Computed values

1. alpha-Al2O3 in R-3c, vacancy of Al, charge -1, spin 1, about C1 symmetry: PBEsol on HSE06 geometries total spin-up minus spin-down population of the Al atoms -0.01 electrons, total spin-up minus spin-down population of the O atoms 2.01 electrons